Computed values

tetragonal ordered Mg0.25Zn0.75Te in I-42m, neutral tellurium vacancy defect (VTe), Te-rich by r2SCAN+rVV10 -> defect formation energy 3.52 eV
orthorhombic Bi3MnRh in Cmmm by r²SCAN -> formation energy from the elements -0.16 eV/atom
orthorhombic AsCl4Cs10S8Ta in Imm2 by HSEsol -> volume per atom 39.1 Å³/atom
hexagonal ordered GaSe0.75S0.25 in P6_3mc by HSE -> calculated minimum direct band gap 1.99 eV, calculated band gap with SOC 1.95 eV
triclinic In7IrSe20 in P1 by HSE -> calculated Eg 1.71 eV
Mg2Fe2ZrTi(PO4)6 in R3 by r2SCAN+U -> density 3.25 g/cm^3, ΔE vs. competing phases 12 meV atom⁻¹
Cu7Be in P4/mmm, slab: large by RPBE (remark: −0.25 eV on another face) -> hydrogen adsorption energy calculated with the RPBE functional 0.032 eV
tetragonal As2Ni4Zr(221) surface in P4_2/mnm by r2SCAN+rVV10 -> γ_surf 1.86 J/m²
hexagonal Al9Co2Rb(11-20) surface in P6/mmm, no spin by r²SCAN -> work function φ 3.89 eV
tetragonal ordered Mg0.75Zn0.25Te in I-42m, elements: metals by r²SCAN -> formation energy of the most stable exchange antisite pair -0.01 eV
Ti3GaC4 in Pm-3m by r²SCAN -> modulus of elasticity in shear 150 GPa, elastic modulus 372 GPa
Mg15HgGa8P8N32 in P1, (11-1) surface by r²SCAN -> γ_surf 1.52 J/m²
monoclinic Ag16Ca7Se16Zn in C2 by r2SCANh -> volume per atom 23.0 Å³/atom
tetragonal IrLaSc(103) surface in P4/nmm by r2SCAN+rVV10 -> γ_surf 1.31 J/m²
cubic perovskite KO3U by r²SCAN -> volume per atom 15.9 Å³/atom
tetragonal CuMg3Sc4 in P4/mmm by r²SCAN -> net spin moment 0.00 μB/atom